formula & method & electric field at α$_n$ = 10⁴ cm⁻¹ [MV/cm] \\
\hline
7 um, 1E16/cm3 doped 3C-AlGaN$_2$ drift region & PBE bands corrected to HSE06 with PBE electron-phonon scattering, in an energy-diffusion equation & 3.75 \\
4-µm-thick 4H-Al$_3$GaN$_4$ layer with a doping concentration of 2 × 10¹⁵ cm⁻³ & PBE bands corrected to HSE06 with PBE electron-phonon scattering, in an energy-diffusion equation & 6.31 \\
3.3-micron zincblende BN film with a doping level of 7 x 10^15 cm^-3 & PBE bands corrected to HSE06 with PBE electron-phonon scattering, in an energy-diffusion equation & 7.37 \\